compound	space group	method	result
Cs2MgSe2	Ibam, orthorhombic	DFT (r2SCAN)	mass density 3.96 g cm⁻³; formation energy ΔEcp relative to the most competing phases -36 meV atom⁻¹; energy of cohesion 3.12 eV per atom
Zr3O	R-3c, rhombohedral	phonons alone in r²SCAN, at 300 K	r2SCAN electron mean free path at 300 K 6.2 nm